Calculated properties

Crystal  Symmetry  Case  Method  Result  experimental value
ordered GaSe0.625S0.375  Cm, no. 8  -2.4% biaxial strain in the (100) plane  r2SCAN+D3(BJ)  lattice parameter a 32.72 Å; lattice constant b 3.601 Å; lattice constant c 6.230 Å; ρ_calc 4.828 g/cm^3; mean distance to the closest neighbouring atom 2.361 Å; d_min(S–first shell) 2.312 Å  -
CdAg2Sn  Fm-3m, no. 225  at 12 GPa  GGA-PBE  lattice parameter a 6.667 Å; ρ_calc 10.02 g/cm^3; mean distance to the closest neighbouring atom 2.887 Å; avg. NN distance at the Cd site (8 neighbors) 2.887 Å  -
Ni3Pt3Fe2  P4mm, no. 99  -0.75% biaxial strain in the (001) plane  GGA-PBEsol  lattice parameter a 3.717 Å; lattice constant c 7.238 Å; ρ_calc 14.49 g/cm^3; mean distance to the closest neighbouring atom 2.520 Å; d_min(Pt–first shell) 2.551 Å; d_max from Pt to its first coordination shell 2.753 Å  -
Sr2SbVO6  Pm  -  GGA-PBE  lattice parameter a 3.883 Å; lattice constant b 6.155 Å; lattice constant c 7.089 Å; ρ_calc 4.518 g/cm^3; mean distance to the closest neighbouring atom 1.996 Å; β (conventional cell) 105.7 deg  -
SnTiTe4  P-3m1  at 6 GPa  rev-vdW-DF2  lattice parameter a 3.805 Å; lattice constant c 12.43 Å; ρ_calc 7.216 g/cm^3; mean distance to the closest neighbouring atom 2.824 Å; d_min(Te–first shell) 2.746 Å; d_max from Te to its first coordination shell 2.902 Å  -
Al6Cu2PtMn3  P2/m, no. 10  at 4.5 GPa  GGA-PBE  lattice parameter a 7.310 Å; lattice constant b 2.785 Å; lattice constant c 8.326 Å; ρ_calc 6.870 g/cm^3; mean distance to the closest neighbouring atom 2.563 Å  -
GaIn5As2P4  P1, no. 1  -2% uniaxial strain along [010]  GGA-PBEsol  lattice parameter a 6.822 Å; lattice constant b 7.030 Å; lattice constant c 7.181 Å; ρ_calc 5.069 g/cm^3; mean distance to the closest neighbouring atom 2.472 Å; d_min(P–first shell) 2.355 Å  -
ordered RuGe0.75Si0.25  R3, no. 146  -  GGA-PBE  lattice parameter a 6.892 Å; lattice constant c 8.333 Å; ρ_calc 9.450 g/cm^3; mean distance to the closest neighbouring atom 2.444 Å  -
Zr2PbBaO6  Pmm2, no. 25  -1.6% uniaxial strain along [001]  GGA-PBEsol  lattice parameter a 4.184 Å; lattice constant b 8.361 Å; lattice constant c 4.135 Å; ρ_calc 7.152 g/cm^3; mean distance to the closest neighbouring atom 2.182 Å; d_min(Zr–first shell) 2.007 Å  -
NbZrF6  Fm-3m, no. 225  +0.5% biaxial strain in the (111) plane  GGA-PBE  lattice parameter a 8.362 Å; ρ_calc 3.387 g/cm^3; mean distance to the closest neighbouring atom 2.085 Å; d_min(Zr–first shell) 2.083 Å; d_max from Zr to its first coordination shell 2.083 Å; strain along the (111) plane normal -0.910 %  -
In2CdSe4  I-42m, no. 121  at 4.5 GPa  GGA-PBE  lattice parameter a 5.706 Å; lattice constant c 11.44 Å; ρ_calc 5.867 g/cm^3; mean distance to the closest neighbouring atom 2.603 Å; d_min(In–first shell) 2.597 Å; d_max from In to its first coordination shell 2.597 Å  In2CdSe4 (tetragonal pseudocubic, P-42m) at ambient pressure: density 5.54 g/cm³
Sc2InGaO6  R3  -  GGA-PBE  lattice parameter a 5.319 Å; lattice constant c 14.35 Å; ρ_calc 5.248 g/cm^3; mean distance to the closest neighbouring atom 2.034 Å  -